According to ωB97M-V//r2SCAN+rVV10, the ligand transfer F* + SOCl2 → Cl* + SOFCl, which hands Cl to the added Zr atom (originally bonded to 6 F) on (100) surface of β-ZrF$_{4}$ with one ZrF$_{4}$ unit added (1.54 nm² surface cell) (remark: r2SCAN+rVV10 missed its lab check on barriers; a higher saddle may lie on the way; the barrier may be largely the molecule's release from another site) has an activation barrier (from the adsorbed state) of 1.38 eV, a transition-state energy (relative to the separated reactants) of 0.27 eV, a reverse barrier (from the adsorbed products) of 0.51 eV and an overall barrier (largest rise from any state to a later one, desorption included) of 1.38 eV. According to RPBE//rev-vdW-DF2, AlI3 adsorbed on Al-terminated Al3Ti(110) precovered with 17.1 Al per nm² (1.4 nm² cell) (remark: the same calculation in rev-vdW-DF2 missed its lab check on clean surfaces; the surface itself rearranges; an adsorbed state may be short-lived; it may split as it lands) has a change in adsorption energy from the clean surface (positive if weaker) of 0.81 eV. At the r2SCAN+rVV10//rev-vdW-DF2 level, the surface reaction Si$_{2}$Cl$_{6}$* → SiCl$_{2}$SiCl$_{3}$* + Cl* on silicon-terminated Mo$_{3}$Si(110) precovered with 3.0 CO/nm² (surface cell area 1.35 nm²) (remark: the same calculation in rev-vdW-DF2 missed its lab check on clean surfaces' barriers; DFT didn't follow the whole path; it binds differently on the clean surface; the clean surface's value is doubtful) shows an energy of the transition state less that on the clean surface, both relative to the gas of 0.03 eV. At the one-shot HSE06 on r2SCAN+rVV10 orbitals and geometries level, an unsupported 6-cation-layer HfO$_{2}$ (101) slab cleaved from the tetragonal P42/nmc phase (indexed on a 3.6 × 3.6 × 5.2 Å cell, with 2 H2O taken up on each face, doped with 1 Si for Hf per 45 Å² cell, dopants in the middle layers) (remark: not checked against measurements) shows a solution energy (taking up α-cristobalite and giving off monoclinic HfO2) of 1.144 eV per Si.